Simulation summary

crystal, system, theory, remark, result
neutral P atom interacting with a neutral I atom in vacuum, "lowest electronic state found, relative to the separate atoms", scalar-relativistic r²SCAN, not checked against measurements, two-body interaction energy at 0.25 Å separation 8372.7 eV; two-body interaction energy at 0.3 Å separation 5591.3 eV; two-body interaction energy at 0.35 Å separation 3836.3 eV; two-body interaction energy at 0.4 Å separation 2694.7 eV; two-body interaction energy at 0.45 Å separation 1955.1 eV; two-body interaction energy at 0.5 Å separation 1462.1 eV
neutral He atom interacting with a neutral In atom in vacuum, "lowest electronic state found, relative to the separate atoms", scalar-relativistic MP2, not checked against measurements, two-body interaction energy at 0.7 Å separation 83.46 eV; two-body interaction energy at 0.8 Å separation 53.78 eV; two-body interaction energy at 0.9 Å separation 34.92 eV; two-body interaction energy at 1 Å separation 22.79 eV; two-body interaction energy at 1.1 Å separation 15.02 eV; two-body interaction energy at 1.2 Å separation 10.04 eV
neutral W atom interacting with a neutral Hg atom in vacuum, "lowest electronic state found, relative to the separate atoms", scalar-relativistic MP2, "not checked against measurements; lacks spin-orbit coupling, which matters here", two-body interaction energy at 1.2 Å separation 132.1 eV; two-body interaction energy at 1.3 Å separation 86.29 eV; two-body interaction energy at 1.4 Å separation 57.17 eV; two-body interaction energy at 1.5 Å separation 38.28 eV; two-body interaction energy at 1.6 Å separation 25.56 eV; two-body interaction energy at 2 Å separation 4.580 eV
an isolated pair of neutral Be and Ar atoms, "lowest electronic state found, relative to the separate atoms", scalar-relativistic PBE0, not checked against measurements, two-body interaction energy at 0.07 Å separation 9332.5 eV; two-body interaction energy at 0.1 Å separation 5549.0 eV; two-body interaction energy at 0.125 Å separation 3916.0 eV; two-body interaction energy at 0.15 Å separation 2911.5 eV; two-body interaction energy at 0.2 Å separation 1785.4 eV; two-body interaction energy at 0.25 Å separation 1180.7 eV
an isolated pair of neutral Ar and Sb atoms, "lowest electronic state found, relative to the separate atoms", scalar-relativistic Hartree-Fock, not checked against measurements, two-body interaction energy at 3.25 Å separation 0.302 eV; two-body interaction energy at 3.5 Å separation 0.155 eV; two-body interaction energy at 3.75 Å separation 0.078 eV
an isolated pair of neutral Mn and Y atoms, "lowest electronic state found, relative to the separate atoms", scalar-relativistic CCSD(T), "not checked against measurements; less sure, as one determinant describes the pair poorly", two-body interaction energy at 0.7 Å separation 529.9 eV; two-body interaction energy at 1.6 Å separation 5.569 eV; two-body interaction energy at 1.8 Å separation 2.363 eV; two-body interaction energy at 2 Å separation 1.193 eV
neutral Ca atom interacting with a neutral Mn atom in vacuum, "lowest electronic state found, relative to the separate atoms", scalar-relativistic PBE0, not checked against measurements, two-body interaction energy at 0.2 Å separation 9475.6 eV; two-body interaction energy at 0.25 Å separation 5912.7 eV; two-body interaction energy at 0.3 Å separation 3836.1 eV; two-body interaction energy at 0.35 Å separation 2568.8 eV; two-body interaction energy at 0.4 Å separation 1786.2 eV; two-body interaction energy at 0.45 Å separation 1290.2 eV
an isolated pair of neutral Ar and La atoms, "lowest electronic state found, relative to the separate atoms", scalar-relativistic Hartree-Fock, not checked against measurements, two-body interaction energy at 1.2 Å separation 92.04 eV; two-body interaction energy at 1.3 Å separation 65.49 eV; two-body interaction energy at 1.4 Å separation 47.09 eV; two-body interaction energy at 1.5 Å separation 34.21 eV; two-body interaction energy at 1.6 Å separation 24.96 eV; two-body interaction energy at 1.8 Å separation 13.42 eV
neutral O atom interacting with a neutral Kr atom in vacuum, "lowest electronic state found, relative to the separate atoms", scalar-relativistic ωB97M-V, not checked against measurements, two-body interaction energy at 1 Å separation 42.88 eV; two-body interaction energy at 1.1 Å separation 24.69 eV; two-body interaction energy at 1.2 Å separation 14.15 eV; two-body interaction energy at 1.3 Å separation 8.114 eV; two-body interaction energy at 1.4 Å separation 4.701 eV; two-body interaction energy at 1.5 Å separation 2.822 eV
neutral N atom interacting with a neutral Ta atom in vacuum, "lowest electronic state found, relative to the separate atoms", scalar-relativistic PBE0, not checked against measurements, two-body interaction energy at 0.5 Å separation 761.0 eV; two-body interaction energy at 0.6 Å separation 418.7 eV; two-body interaction energy at 0.7 Å separation 234.9 eV
neutral He atom interacting with a neutral V atom in vacuum, "lowest electronic state found, relative to the separate atoms", scalar-relativistic r²SCAN, not checked against measurements; r2SCAN's free V atom has a configuration that isn't the lowest in CCSD(T), two-body interaction energy at 1.6 Å separation 0.682 eV; two-body interaction energy at 1.8 Å separation 0.303 eV; two-body interaction energy at 2 Å separation 0.175 eV; two-body interaction energy at 2.2 Å separation 0.122 eV; two-body interaction energy at 2.4 Å separation 0.089 eV
an isolated pair of neutral Ti and Xe atoms, "lowest electronic state found, relative to the separate atoms", scalar-relativistic MP2, not checked against measurements, two-body interaction energy at 2.8 Å separation 0.578 eV; two-body interaction energy at 3 Å separation 0.364 eV
an isolated pair of neutral Cd and Ba atoms, "lowest electronic state found, relative to the separate atoms", scalar-relativistic Hartree-Fock, not checked against measurements, two-body interaction energy at 2.4 Å separation 3.590 eV; two-body interaction energy at 2.6 Å separation 2.192 eV; two-body interaction energy at 2.8 Å separation 1.361 eV; two-body interaction energy at 3 Å separation 0.893 eV; two-body interaction energy at 3.25 Å separation 0.625 eV; two-body interaction energy at 3.5 Å separation 0.400 eV
neutral B atom interacting with a neutral Ar atom in vacuum, "lowest electronic state found, relative to the separate atoms", scalar-relativistic CCSD(T), not checked against measurements, two-body interaction energy at 2.2 Å separation 0.586 eV; two-body interaction energy at 2.4 Å separation 0.318 eV; two-body interaction energy at 2.6 Å separation 0.158 eV; two-body interaction energy at 2.8 Å separation 0.069 eV; two-body interaction energy at 3 Å separation 0.022 eV
an isolated pair of neutral F and Zn atoms, "lowest electronic state found, relative to the separate atoms", scalar-relativistic MP2, not checked against measurements, two-body interaction energy at 0.15 Å separation 9161.8 eV; two-body interaction energy at 0.2 Å separation 5204.7 eV; two-body interaction energy at 0.25 Å separation 3278.6 eV; two-body interaction energy at 0.3 Å separation 2215.1 eV; two-body interaction energy at 0.35 Å separation 1493.7 eV; two-body interaction energy at 0.4 Å separation 1023.9 eV
neutral K atom interacting with a neutral Se atom in vacuum, "lowest electronic state found, relative to the separate atoms", scalar-relativistic Hartree-Fock, not checked against measurements, two-body interaction energy at 0.2 Å separation 11818.1 eV; two-body interaction energy at 0.25 Å separation 7216.1 eV; two-body interaction energy at 0.3 Å separation 4689.1 eV; two-body interaction energy at 0.35 Å separation 3225.9 eV; two-body interaction energy at 0.4 Å separation 2326.0 eV; two-body interaction energy at 0.45 Å separation 1696.2 eV